Simulation summary

Q: What does HSE06@PBE give for chalcopyrite AgGaS2 (I-42d)?
A: The calculated widest DOS gap near the Fermi level E$_{F}$ is 2.209 eV and the calculated HOMO-LUMO gap is 2.209 eV.
As measured, it has a band gap of 2.55 eV (chalcopyrite).